Calculated properties

Compound, Space group, System, Method, Remark, Result
AlB2N2P, P3m1, -, r²SCAN+D3(BJ), -, formation energy -0.71 eV/atom
WHfS2Se2, Pm, -, r²SCAN+D3(BJ), -, formation energy -1.02 eV/atom
Ru3Co5, Pmm2, -3% biaxial strain in the (010) plane, PBE, -, density of states N(E) averaged over approximately EF ± 0.2 eV 1.421 states/eV per atom
Sn3GeSe4, Cm, -, LDA, doubtful: it includes the strain energy of another functional's geometry, formation energy -0.19 eV/atom